Computed values

When niobium tungsten molybdenum carbide (NbWMoC3) in Cm is calculated with PET-OMAD-S (machine-learned potential), the shear modulus (Hill average) is 198.5 GPa, the Young's modulus (Hill average) is 492.0 GPa, the Poisson's ratio (Hill average) is 0.239, the longitudinal speed of sound in a polycrystal is 7.358 km/s, the transverse speed of sound in a polycrystal is 4.309 km/s and the elastic Debye temperature is 648.0 K.
When SOD-magnesia is calculated with r²SCAN, the shear modulus (Hill average) is 36.30 GPa, the Young's modulus (Hill average) is 97.64 GPa, the elastic constant C11 is 202.8 GPa, the elastic constant C12 is 55.93 GPa and the elastic constant C44 is 21.70 GPa. Measurements on MgO (cubic, Fm-3m) find a Young's modulus of 300 GPa (polycrystal, 293 K). Measurements on MgO (periclase, Fm-3m) find a shear modulus of 131 GPa (298 K, VRH aggregate from single-crystal moduli).